Simulation summary

Rh2Cu (P-3m1) was studied in isotropic Eliashberg theory in r²SCAN, where its superconducting temperature by isotropic Eliashberg theory equals 0.0 K.

rock-salt VC (Fm-3m) was studied in isotropic Eliashberg theory in PBEsol, where its superconducting temperature by isotropic Eliashberg theory equals 14.4 K. In the lab, it shows a superconducting temperature of 3.2 K (NaCl type, after C+ ion implantation).